[transition-state theory on optB88-vdW//r2SCAN+rVV10] amorphous SiO2 with 4.1 OH per 100 Å² of surface, reaction O-H* + MoO2Cl2 → O-MoO2Cl* + HCl at a full inhibitor layer of (3-aminopropyl)triethoxysilane (bound by APTES + H* → SiC7H18NO2* + C2H6O; 1.4 per nm²), cell footprint 1.45 nm², gas pressure set to 10 Pa (remark: not checked against measurements; an unconfirmed saddle; one patch of a glass that a learned potential made; the separated products may be too high; the slab has a lower form; with estimated vibrations): log10 of the net rate per site in s⁻¹ at 250 °C, ignoring competing reactions = -3.3, log10 of the net rate per site in s⁻¹ at 400 °C, ignoring competing reactions = -2.8, log10 of the net rate per site in s⁻¹ at 550 °C, ignoring competing reactions = -2.5
[DFT (r2SCAN)] amorphous In-Zn oxide (In:Zn = 2:1), O atom (bonded to 3 In; 3.70 Å from the defect) at an O vacancy holding one H (charge +1; as H on metal; the missing O was bonded to 4 In; nearest metals In at 2.1 Å, In at 2.2 Å, In at 2.6 Å, In at 3.0 Å and In at 3.5 Å) (remark: not checked against measurements; a learned potential made the glass; without the cell's charged background, about 0.2 eV higher per unit of positive charge; with the core hole its sign may differ): initial-state oxygen 1s core-electron binding energy minus its mean value in the film without defects = -0.30 eV, O 1s binding energy shift without final-state effects, relative to the same atom in the absence of the defect = 0.17 eV
[PBE0-D3(BJ)//ωB97X-D3(BJ)] reactant complex of the gas-phase reaction CoCp(CO) + Si(OH)(NH2)3 → CoH(OSi(NH2)3)Cp(CO), triplet; second reactant: a molecular model of a silanol on nitride; surface modeled: silicon nitride (remark: not checked against measurements): enthalpy relative to the separated reactants at 298 K = -64.3 kJ mol⁻¹
[r2SCAN+rVV10] Ru (0001), bare, H2O adsorbed on a full inhibitor layer of methoxytrimethylsilane (bound by SiMe3(OMe) → SiC4H11O* + ½ H2; 2.5 per nm²), 1.57 nm² of surface per supercell (remark: this method missed its lab check on layers' densities and losses; includes a rearrangement of the surface; some of the layer's molecules broke further as it was packed): adsorption energy for molecular (undissociated) adsorption, negative if favorable = -0.51 eV